Computed values

At the PBE0@PBE level, Mg2SrSb2 (P-3m1, no. 164) (using the SrMg2Bi2 cell parameters) shows a calculated band gap E_g of 2.12 eV.

According to DFT (r2SCAN), HgSrO2 (R-3m, no. 166) ((0001) in-plane biaxial strain of -0.75%) has a unit cell dimension a of 3.811 Å, a c of 19.25 Å, a density of 6.586 g cm⁻³, an average nearest-neighbor distance of 2.117 Å, a minimum first-shell distance around Sr of 2.519 Å and a maximum first-shell bond length around strontium of 2.519 Å.

According to PET-OMAD-S (machine-learned potential), HfWVC3 (P3m1) has a second-order elastic constant C44 of 209.8 GPa, a Poisson's ratio from the Hill-averaged bulk and shear moduli of 0.245, a polycrystalline P-wave velocity of 6.616 km/s, a v_t (polycrystal) of 3.843 km/s and a Debye temperature Θ_D from the average sound velocity of 582.6 K.

At the DFT (LDA) level, GaAl2Cu3O6 (C2/m, no. 12) (remark: doubtful) shows a directional harmonic mean hole mass ⟨1/m_h*⟩⁻¹ of 1.697 m_e.

According to PBE0@PBE, antifluorite sodium sulphide (Fm-3m, no. 225) has a calculated band gap E_g of 4.17 eV.

At the DFT-PBEsol level, alpha-beryllium sulphate ((001) in-plane biaxial strain of +2%) shows a calculated minimum vertical band gap of 7.088 eV.

According to modified Tersoff (force field), hexagonal diamond silicon (shear strain of +0.75% between the [1-100] and [11-20] directions) has a ΔE vs. the undeformed cell of 0.230 meV atom⁻¹ and a shearing stress (τ) of 0.491 GPa.

At the DFT-PBEsol level, ordered MoGe0.5Si1.5 (P4mm, no. 99) shows a (ρλ)_ab of 61.65 10⁻¹⁶ Ω m², a (ρλ)_c of 43.74 10⁻¹⁶ Ω m², a Poisson's ratio from the Hill-averaged bulk and shear moduli of 0.169, a polycrystalline P-wave velocity of 7.929 km/s, a v_t (polycrystal) of 5.005 km/s and a Debye temperature Θ_D from the average sound velocity of 686.1 K.

According to GW (G₀W₀@PBE), CsZnCl3 (Pm-3m) has a calculated band gap E_g of 3.04 eV.

According to DFT-PBEsol, InAlZnSe4 (I-4, no. 82) has a density of 4.979 g cm⁻³, an average nearest-neighbor distance of 2.447 Å, a unit cell dimension a of 5.535 Å, a c of 11.39 Å, an average nearest-neighbor distance around In (CN = 4) of 2.600 Å and an average nearest-neighbor distance around Al (CN = 4) of 2.412 Å.

At the GW (G₀W₀@PBE) level, zinc-blende gallium(III) arsenide shows a calculated minimum vertical band gap of 0.995 eV. Experiment gives GaAs (F-43m) a band gap of 1.4 eV (300 K).

According to DFT-PBEsol, Bi2LuO4Br (P4/mmm, no. 123) (using the LuBi2O4Cl cell parameters) has an average nearest-neighbor distance of 2.370 Å and an average of the 20 shortest interatomic distances from the Br site of 3.546 Å.